Simulation summary

Crystal & Space group & Case & Method & Remark & Formation energy [eV] \\
\hline
TiZr₆C₇ & R3̄m, #166 & neutral missing C atom (V_C) (site 3 of 4), 42-atom cell, from the pure elements & r2SCAN & - & 1.08 \\
Sn₂HfS₂Se₄ & - & neutral missing Se atom (V_Se) (next to 2 Hf and 1 Sn) in a sheet, 27-atom cell, from the pure elements & LDA & doubtful: it includes the strain energy of another functional's geometry & 1.49 \\
La₂Te₅ & Cmcm, #63 & neutral missing Te atom (V_Te) (site 2 of 5), 28-atom cell, La-rich & rMS-RPBEl & doubtful: it includes the strain energy of another functional's geometry & 0.96 \\
NbBe₁₂ & I4/mmm, #139 & neutral Be-on-Nb antisite (Be_Nb), 52-atom cell, Nb-rich & PBEsol & - & 3.45 \\
AlGa₂N₃ & Pm, #6 & neutral missing N atom (V_N) (site 6 of 6), 24-atom cell, from the pure elements & LDA & doubtful: it includes the strain energy of another functional's geometry & 3.74 \\
Fe₂NbBa₃O₉ & P3̄m1, #164 & neutral missing Fe atom (V_Fe), 30-atom cell, from the pure elements & r2SCAN & doubtful & 5.17 \\
ordered GaTeBr₀.₅I₀.₅ & Cm, #8 & neutral Te-on-I antisite (Te_I), 36-atom cell, from the pure elements & r²SCAN+D4 & - & 1.71 \\
AlFeF₆ & R3̄, #148 & neutral missing Al atom (V_Al), 32-atom cell, from the pure elements & PBEsol & - & 11.30 \\